Cu2I4Mg (space group I-42m, No. 121) by r2SCAN+D3(BJ) (remark: doubtful: it includes the strain energy of another functional's geometry) => formation energy -0.78 eV/atom